Computed values

Crystal  Symmetry  Case  Theory  Remark  Result
Ni3RuTi4Si4  Pm  neutral silicon-on-titanium antisite defect (site 2 of 4), periodic cell with 24 atoms  r2SCAN  -  average outward relaxation of the first-neighbor shell around the defect -0.022 Å; largest host-atom relaxation distance 0.244 Å
Zr6C3O2  C2/m  (110)-oriented surface, t_film = 9.4 Å  r2SCAN  -  E_vac − E_F 3.29 eV
HgCd3Mg2Te6  P-4m2  neutral magnesium self-interstitial, relative to the pure elements, supercell of 24 atoms  PBEsol  doubtful  E_f -0.31 eV
M-fergusonite NbLuO4  -  -  r2SCAN  -  electron effective mass 1.78 m₀
Rh2FeS4  I4_1/amd  iron-site chromium, on 1 of 4 sublattice sites  LDA  doubtful: the run may have ended in a false, metastable or unconverged electronic or spin state  mean density of states in a window of roughly ±0.4 eV centred on E_F 0.719 states/eV per atom; spin polarisation in the vicinity of the Fermi level -3.04 %; total magnetic moment per cell 0.941 Bohr magnetons; largest local spin magnetic moment μ_spin 0.293 Bohr magnetons
BiTlRbCs  Imm2  -  PBEsol  -  softest optical mode frequency at q = 0 (negative if unstable) 30.84 1/cm
NbHfCS  P-6m2  -  HSE06  -  calculated band gap 0.00 eV
Mg2Sr5Ba5  C2/m  neutral missing strontium atom (12-fold site), relative to the pure elements, supercell of 36 atoms  PET-MAD-S 1.6 (machine-learned potential)  -  E_f 0.86 eV